Simulation summary

Sc15C19 (No. 128) was studied in r2SCAN, where its states at the Fermi level equals 0.27 per eV per atom.